First-principles data

α-Al2O3, Ru replacing Al (Ru_Al); DD-RSH-CAM; shortest Ru–O bond length, q = -5: 1.96 Å; off-center distance of the Ru dopant, charge state -5: 0.91 Å
ferroelectric TaLiO3, Ru replacing Ta (Ru_Ta); r2SCAN; shortest Ru–O bond length, q = -3: 2.04 Å; off-center distance of the Ru dopant, charge state -3: 0.12 Å
trigonal NbLiO3, Ru replacing Nb (Ru_Nb); r2SCAN; shortest Ru–O bond length, q = -1: 1.89 Å; off-center distance of the Ru dopant, charge state -1: 0.13 Å; shortest Ru–O bond length, q = -2: 1.98 Å; off-center distance of the Ru dopant, charge state -2: 0.15 Å; shortest Ru–O bond length, q = -3: 2.01 Å; off-center distance of the Ru dopant, charge state -3: 0.18 Å
polar orthorhombic HfO2 [No. 29], Ru replacing Hf (Ru_Hf); DD-RSH-CAM; shortest Ru–O bond length, q = +4: 1.74 Å; off-center distance of the Ru dopant, charge state +4: 0.23 Å; shortest Ru–O bond length, q = +3: 1.79 Å; off-center distance of the Ru dopant, charge state +3: 0.13 Å; shortest Ru–O bond length, q = +1: 1.87 Å; off-center distance of the Ru dopant, charge state +1: 0.29 Å